Calculated properties

tetragonal Al2SbAs (P-4m2), tellurium on the arsenic site, site fraction 1/8 by PET-OMat-S (machine-learned potential) => ΔE_sub 0.4 eV